Simulation summary

r2SCAN run on CsSc₄Se₄S₂ (P2/m) finished: surface energy of the lowest termination of the easiest face = 0.19 J/m², work function of the lowest termination of the easiest face = 0.96 eV
the study of doping limits (r²SCAN, against HSE06's band edges) run on Cu4Mg3WO8 (R-3m) finished: p-type doping limit above the valence-band top = -0.53 eV, n-type doping limit below the conduction-band bottom = 0.65 eV
r2SCAN run on hexagonal ditungsten trinitride, nonmagnetic calculation finished: energy of formation = -0.19 eV/atom
r2SCAN run on CrTa2O8 (Pnma) finished: shear modulus = 53 GPa, Young's modulus = 142 GPa